DFT results

At the DFT-r2SCAN level, vacancy-mediated Be diffusion in Ta₂AlC [P6₃/mmc, hexagonal] (on Al's site, paired with a vacancy of Al) shows a magnetic moment of Be (at the transition state) of 0 μB, a relaxation volume (at the transition state) of -2.4 Å³, a shortest Be-Ta distance (at the transition state) of 2.80 Å and a shortest Be-Al distance (at the transition state) of 2.98 Å.

According to DFT-r2SCAN, Be migration by the vacancy mechanism in Ni2Al3 [P-3m1] (on Ni's site, paired with a vacancy of Ni) has a magnetic moment of Be (at the transition state) of 0 μB, a relaxation volume (at the transition state) of 1.1 Å³, a shortest Be-Al distance (at the transition state) of 2.40 Å and a shortest Be-Ni distance (at the transition state) of 2.54 Å.